Calculations on a neutral aluminum vacancy (9-fold site) in tetragonal Al3FeSi2 in I4cm, No. 108 (24-atom host supercell) with r2SCAN+rVV10 yield a density of states within about 0.4 eV of the Fermi level of 0.305 states/eV per atom. Calculations on tetragonal In3Ti2 in P4/m, No. 83 with mBEEF yield a density of states within about 0.4 eV of the Fermi level of 0.611 states/eV per atom. Calculations on substitutional palladium on the iridium site (next to 8 Ir and 4 Ru) in tetragonal Ir3Ru in P4/mmm, No. 123 (1 out of 24) with r2SCAN meta-GGA yield a density of states within about 0.4 eV of the Fermi level of 0.899 states/eV per atom. With DFT-LDA, we obtain for a neutral zinc vacancy in trigonal Zn3AuRhIrZr3 in P3, No. 143 (27-atom host supercell) a density of states within about 0.4 eV of the Fermi level of 0.609 states/eV per atom.